Calculated properties

DFT (LDA) gives Ge2TeSe4S2 (Cm, no. 8) (remark: doubtful: it includes the strain energy of another functional's geometry) a ΔE_mix vs. C2/m Ge2TeSe6 and C2/m Ge2TeS6 of 15.49 meV/atom.